When gaseous BCl2(dmae) (name: dichloro(2-dimethylaminoethoxy)borane) is calculated with G0W0@ωB97X-D3(BJ)//ωB97X-D3(BJ), the ionization energy of occupied level 13, counted from the highest, degenerate levels grouped is 15.5 eV, the ionization energy of occupied level 14, counted from the highest, degenerate levels grouped is 16.2 eV, the ionization energy of occupied level 15, counted from the highest, degenerate levels grouped is 16.5 eV, the ionization energy of occupied level 16, counted from the highest, degenerate levels grouped is 17.4 eV, the ionization energy of occupied level 17, counted from the highest, degenerate levels grouped is 17.7 eV and the ionization energy of occupied level 18, counted from the highest, degenerate levels grouped is 18.6 eV.
We ran r²SCAN+rVV10//rev-vdW-DF2 on the surface reaction BH2F_ads → BH2_ads + F_ads on single-crystal Rh(100) (remark: the same calculation in rev-vdW-DF2 missed its lab check; the path may rise further; only an estimate, as no saddle converged; further bonds break past the saddle) and found that its E_a from the adsorbed reactant is 0.01 eV and its energy of the activated complex relative to the reactant in the gas phase is -0.13 eV.